DFT results

| crystal | space group | functional | bulk modulus B0 [GPa] |
|---|---|---|---|
| Na3RuO4 | P2/c | r2SCAN | 80 |